Calculated properties

- Si₂H₆ adsorbed on Ni-terminated δ-Ni₂Si(100) (axes b < a < c) precovered with 5.7 CO per nm², 1.05 nm² cell: rev-vdW-DF2 (remark: an adsorbate has partly split; it may split as it lands) shortest Si-Ni distance (adsorbate Si, surface Ni) 2.32 Å, d_min(Si_ads-Si_surf) 2.69 Å, shortest H-Ni distance (adsorbate H, surface Ni) 1.53 Å, longest Si-H bond length in the adsorbate 1.78 Å, Si–Si bond distance in the adsorbate 2.92 Å